According to DFT-r2SCAN, MgZrAu4 in Cmmm, orthorhombic has a shortest Au–Au distance of 2.86 angstrom, a nearest-neighbour bond length d(Mg–Au) of 2.87 angstrom and a nearest-neighbour bond length d(Zr–Au) of 2.87 angstrom. According to r2SCAN+rVV10, Na3YBi2Te6 in C2/m has a nearest-neighbour bond length d(Y–Te) of 3.10 angstrom, a nearest-neighbour bond length d(Bi–Te) of 3.13 angstrom and a nearest-neighbour bond length d(Na–Te) of 3.20 angstrom. According to DFT-r2SCAN, K2Na4Ge2O7 in P21, monoclinic has a nearest-neighbour bond length d(Ge–O) of 1.74 angstrom, a nearest-neighbour bond length d(Na–O) of 2.21 angstrom and a nearest-neighbour bond length d(K–O) of 2.65 angstrom. At the DFT-r2SCAN level, Sc2MgPt9 in P4/mmm shows a nearest-neighbour bond length d(Mg–Pt) of 2.78 angstrom, a shortest Pt–Pt distance of 2.78 angstrom and a nearest-neighbour bond length d(Sc–Pt) of 2.80 angstrom. According to DFT-r2SCAN, CaPdPt2 in R-3m has a shortest Pt–Pt distance of 2.66 angstrom, a nearest-neighbour bond length d(Pd–Pt) of 2.67 angstrom, a nearest-neighbour bond length d(Ca–Pt) of 3.06 angstrom and a nearest-neighbour bond length d(Ca–Pd) of 3.09 angstrom. According to DFT-r2SCAN, Pt4AgB in C2/c, monoclinic has a nearest-neighbour bond length d(Pt–B) of 2.09 angstrom and a nearest-neighbour bond length d(Pt–Ag) of 2.82 angstrom. At the DFT-r2SCAN level, KLiCuF6 in C2/m, monoclinic shows a nearest-neighbour bond length d(Cu–F) of 1.77 angstrom, a nearest-neighbour bond length d(Li–F) of 1.80 angstrom and a nearest-neighbour bond length d(K–F) of 2.63 angstrom. According to r2SCAN+rVV10, C15H14BrN in Cc, monoclinic has a nearest-neighbour bond length d(C–H) of 1.08 angstrom, a nearest-neighbour bond length d(C–N) of 1.28 angstrom, a shortest C–C distance of 1.38 angstrom and a nearest-neighbour bond length d(C–Br) of 1.90 angstrom.